DFT results

crystal	space group	theory	slope of ln(magnetic moment) vs. ln(volume)	bulk modulus of elasticity [GPa]
orthorhombic Ba4ZnO	Cmcm	r²SCAN	-0.60	11.9
tetragonal ZrFeAs2	P4/nmm	r²SCAN	0.59	124
tetragonal Y2FeNiC	P4/mmm	r²SCAN	1.43	102
tetragonal Zr2Ni9Al	P4/mmm	r²SCAN	1.64	191
hexagonal La5YIn3	P63/mcm	r²SCAN	5.64	39.5
rhombohedral CoNi3	R-3m	r²SCAN	0.67	220
D019 WCo3	P63/mmc	r²SCAN	2.78	250
cubic LaAg3Ti4O12	Im-3	r²SCAN	0.38	209